Computed values

According to HSE06 hybrid DFT, LiSr2Cu3Se4 (Pmc21, #26) has a calculated band-gap energy of 1.92 eV. According to optB86b-vdW, Cu2CdI4 (C2/m) has a calculated minimum vertical gap between the valence and conduction bands of 1.25 eV. At the r2SCAN meta-GGA level, wurtzite beryllium telluride (P63mc, #186) shows a magnetic moment per atom of 0.00 μB per atom. According to GGA-PBEsol, Os2Ir2Pt (R-3m) has a mean atomic volume of 14.2 Å^3/atom.